Calculations on the Ta-Al compound Ta5Al (C2/m) (pressurized to 9 GPa) with BEEF-vdW yield a volume of 17.2 Å³/atom.